Simulation summary

## the reaction Ir(CH2CHCH2)3* → Ir(CH2CHCH2)2(CH2CCH2)* + H* on Ir(211) precovered with 7.7 NH per nm², 1.82 nm² cell
harmonic transition-state theory on rev-vdW-DF2 results
remark: this method missed its lab check on clean surfaces' barriers; may be too fast, as any rise to the separated fragments isn't counted
log10 of the forward rate constant in s⁻¹ (200 °C): 6.6
log10 of the forward rate constant in s⁻¹ (300 °C): 7.6
log10 of the forward rate constant in s⁻¹ (400 °C): 8.4
log10 of the reaction probability per collision from the gas (300 °C, if the layer doesn't block it): 0.0

## the reaction Ni(CH3CH(CH2)CH3)Cl* + H* → NiCl* + CH3CH(CH3)CH3* on Al-terminated Ni2Al3(10-11)
harmonic transition-state theory on rev-vdW-DF2 results
remark: this method missed its lab check on barriers; the path may rise further; only an estimate, as no saddle converged
log10 of the forward rate constant in s⁻¹ (200 °C, per site at unit coverages): 1.9
log10 of the forward rate constant in s⁻¹ (300 °C, per site at unit coverages): 3.8
log10 of the forward rate constant in s⁻¹ (400 °C, per site at unit coverages): 5.2
log10 of the backward rate constant in s⁻¹ (300 °C, per site at unit coverages): 4.6

## the reaction Ni(CH2CHCH2)(Cp)* + H* → Ni(Cp)* + CH3CHCH2* on Ni/Si-terminated NiSi(010) (axes b < a < c)
harmonic transition-state theory on optB88-vdW//rev-vdW-DF2 results
remark: the same calculation in rev-vdW-DF2 missed its lab check on barriers; a lower path, on which other bonds change too, may exist; the barrier may be far too high, as the path may not begin at the reactant's lowest pose; only an estimate, as no saddle converged
log10 of the forward rate constant in s⁻¹ (200 °C, per site at unit coverages): 2.2
log10 of the forward rate constant in s⁻¹ (300 °C, per site at unit coverages): 4.2
log10 of the forward rate constant in s⁻¹ (400 °C, per site at unit coverages): 5.6
log10 of the backward rate constant in s⁻¹ (300 °C, per site at unit coverages): -10.0

## conversion of adsorbed NH₃ and adsorbed iodine into adsorbed NH₂ and adsorbed HI on Co/Si-terminated CoSi₂(110)
harmonic transition-state theory on RPBE//rev-vdW-DF2 results
log10 of the forward rate constant in s⁻¹ (200 °C, per site at unit coverages): -1.7
log10 of the forward rate constant in s⁻¹ (300 °C, per site at unit coverages): 0.7
log10 of the forward rate constant in s⁻¹ (400 °C, per site at unit coverages): 2.4
log10 of the backward rate constant in s⁻¹ (300 °C, per site at unit coverages): 8.4

## *IrCl(CO)₃ → *IrCl(CO)₂ + *CO on IrAl(110) (Al/Ir-terminated, Ir precoverage 15.6 nm⁻²), surface cell area 1.02 nm²
harmonic transition-state theory on rev-vdW-DF2 results
remark: this method missed its lab check on clean surfaces' barriers; it may split as it lands; the barrier may be far too high, as the path may not begin at the reactant's lowest pose; may be too fast, as any rise to the separated fragments isn't counted
log10 of the forward rate constant in s⁻¹ (200 °C): 6.4
log10 of the forward rate constant in s⁻¹ (300 °C): 7.6
log10 of the forward rate constant in s⁻¹ (400 °C): 8.4

## reaction Ru(chd)(CO)3* → Ru(CO)3* + chd* on Al-terminated RuAl(100) precovered with 1.2 chd per nm², 1.61 nm² cell, chd: 1,3-cyclohexadiene
harmonic transition-state theory on r²SCAN+rVV10//rev-vdW-DF2 results
remark: the same calculation in rev-vdW-DF2 missed its lab check on clean surfaces' barriers; a lower path may have been missed; DFT didn't follow the whole path; may be too fast, as any rise to the separated fragments isn't counted
log10 of the forward rate constant in s⁻¹ (200 °C): 6.3
log10 of the forward rate constant in s⁻¹ (300 °C): 7.6
log10 of the forward rate constant in s⁻¹ (400 °C): 8.5

## reaction MoCp(CO)2(NO)* → Mo(CO)2(NO)* + (Cp)* on Mo(321) precovered with 10.8 H per nm², surface cell area 1.67 nm²
harmonic transition-state theory on rev-vdW-DF2 results
remark: this method missed its lab check on clean surfaces' barriers; an adsorbed state may be short-lived; the barrier may be far too high, as the path may not begin at the reactant's lowest pose; only an estimate, as no saddle converged; may be too fast, as any rise to the separated fragments isn't counted
log10 of the forward rate constant in s⁻¹ (200 °C): -15.2
log10 of the forward rate constant in s⁻¹ (300 °C): -10.2
log10 of the forward rate constant in s⁻¹ (400 °C): -6.7

## Ru(acac)3* → Ru(acac)2* + acac* on O-precovered Ru(101̄5) (5.9 O/nm²), 1.69 nm² cell, acac: acetylacetonate
harmonic transition-state theory on r²SCAN+rVV10//rev-vdW-DF2 results
remark: the same calculation in rev-vdW-DF2 missed its lab check on clean surfaces' barriers; the layer rearranges into a higher form than its reference, and a lower one may exist; the search may have missed a lower arrangement of the layer; may be too fast, as any rise to the separated fragments isn't counted
log10 of the forward rate constant in s⁻¹ (200 °C): 5.6
log10 of the forward rate constant in s⁻¹ (300 °C): 6.9
log10 of the forward rate constant in s⁻¹ (400 °C): 7.9
log10 of the reaction probability per collision from the gas (300 °C, if the layer doesn't block it): 0.0